[ωB97M-V/SMD//B3LYP-D4] second intermediate in the aqueous cleavage of the Si-N bond of SiF3-N(SiH3)2 (a cluster model of silicon nitride) by HF with acetic acid, 3 further explicit waters, etchant at 1 mol/L, its parts already together, associative path; at this point: adduct: Si-N Wiberg bond order (bond to the leaving group) = 0.46, intrinsic atomic orbital charge on the central Si = 2.05 e, intrinsic atomic orbital charge on the leaving N = -1.12 e
[r2SCAN+rVV10] amorphous SiO2 with 4.1 OH per nm², tetrakis(ethylmethylamido)hafnium adsorbed on a full inhibitor layer of (dimethylamino)trimethylsilane (bound by SiMe3(NMe2) + H* → SiC3H9* + C2H7N; 2.8 per nm²), less one molecule per cell,, 1.45 nm² cell (remark: one patch of a glass that a learned potential made; the slab has a lower form): shortest distance from the molecule's H to the surface's Si = 3.05 Å, height of the precursor's Hf above the undisturbed layer's top heavy atom = 2.3 Å, net Bader charge of the adsorbed molecule = 0.01 e
[LC-ωPBE-D3(BJ)/SMD//B3LYP-D4] aqueous-phase scission of the yttrium–oxygen bond in Y(OH)2(H2O)-OY(OH)2(H2O) (a molecular model for Y2O3) by H3PO4, microsolvated by 3 extra waters, 1 mol/L etchant, metal binds the entering ligand first (remark: this method missed its lab check; in ωB97M-V/SMD it lies below a neighboring minimum, so is no barrier from that side; includes the metal's uptake of water; the metal may hold too few waters; forms with a further bridge, which can be much lower, were left out): Gibbs energy of the second transition state relative to the separated reactants (H transfer, 25 °C) = -144.9 kJ/mol
[PBEsol] grain-boundary H in fcc Cu (Σ9 asymmetric tilt, planes (111)/(-1-15), axis [1-10]), solute concentration at the boundary of 1 atom/1.00 nm² (remark: only its sign in r2SCAN was checked against measurements): Rice-Wang change in the work of separation per solute atom (negative if embrittling) (solute at its most stable site on either fracture surface) = -0.59 eV
[scalar-relativistic CCSD(T)] an isolated pair of neutral Be and Pt atoms, lowest electronic state found, relative to the separate atoms (remark: not checked against measurements; lacks spin-orbit coupling, which matters here): interaction energy (0.7 Å apart) = 165.1 eV, interaction energy (0.8 Å apart) = 99.21 eV, interaction energy (0.9 Å apart) = 60.17 eV, interaction energy (1 Å apart) = 35.70 eV, interaction energy (1.1 Å apart) = 20.48 eV, interaction energy (1.2 Å apart) = 11.03 eV
[r2SCAN ΔSCF on HSE06 geometries] SiO2 layer on the (110) surface of silicon, O atom (bonded to 2 Si at 1.61 Å with an angle of 152°; 2.2 Å from the defect's centre; 2.2 Å into the amorphous SiO2 from the interface) at an O vacancy (charge 0; 0.2 Å into the amorphous SiO2 from the interface) in a stack (remark: atoms' shifts narrowly missed their lab check; one small model of the interface): core-level O 1s binding-energy shift (relative to the same atom without the defect) = -0.12 eV
[RPBE//rev-vdW-DF2] the reaction BOC(CH3)(CHC(CH3)(O))* → acac* + B* on Mo(321), acac: acetylacetonate (remark: not checked against measurements): reaction energy (each species adsorbed separately) = -0.12 eV
[r2SCAN with semicore states] amorphous In-Ga oxide (In:Ga = 3:1), O atom (bonded to 4 In at 2.12 to 2.28 Å), defect-free, quenched sample 3 (remark: such values missed their lab check; a learned potential made the glass): quadrupole coupling C_Q of ¹⁷O = -1.95 MHz